First-principles data

[r2SCAN+rVV10] Mg2OF2 (R-3m): incompressibility = 59 GPa
[r2SCAN] NiAs-type TiSe: incompressibility = 80 GPa
[r2SCAN] protoenstatite (MgSiO3): mass density = 3.10 g/cm³, decomposition energy ΔE_d (compound minus competing phases) = 6 meV/atom, cohesive energy E_c = 6.04 eV/atom; vs measured: density 3.1 g/cm³ (protoenstatite, theoretical (X-ray) density)
[r2SCAN+U+rVV10] Pb2MnO3 (Pmmn): atomic volume = 17.8 Å^3/atom